{"compound": "reaction Rh(acac)(cod)* → Rh(cod)* + acac* on Rh(211) precovered with 11.2 B per nm²", "system": "1.78 nm² cell, acac: acetylacetonate, cod: 1,5-cyclooctadiene", "method": "harmonic transition-state theory on optB88-vdW//rev-vdW-DF2", "remark": "the same calculation in rev-vdW-DF2 missed its lab check on clean surfaces' barriers; the surface itself rearranges; may be too fast, as any rise to the separated fragments isn't counted", "log10 of the forward rate constant in s⁻¹ at 200 °C": 8.4, "log10 of the forward rate constant in s⁻¹ at 300 °C": 9.2, "log10 of the forward rate constant in s⁻¹ at 400 °C": 9.8}